Al3Ga3AsP5 in Cm | r2SCAN+D3(BJ) (remark: doubtful: it includes the strain energy of another functional's geometry) | energy of mixing ΔE_mix (reference states: AlGaAs₂ and AlGaP₂, both in space group Cm) 0.473 meV atom⁻¹